Simulation summary

crystal & system & theory & remark & Ta 4f7/2 BE shift from the substrate signal [eV] \\
\hline
bare cubic TaN(100), distorted & surface Ta atom (bonded to 5 N, and to 2 N of the adsorbate; 0.5 Å below the adsorbate-free surface's top heavy atom) beside intact adsorbed N2, coverage 0.65 per nm² & PBEsol ΔSCF on r²SCAN+rVV10 geometries & its lab check passed, but had no case like this; the thin slab distorts; the surface is metastable, as it has a lower form; the slab is probably too thin, so it may be 0.4 eV off & -0.08 \\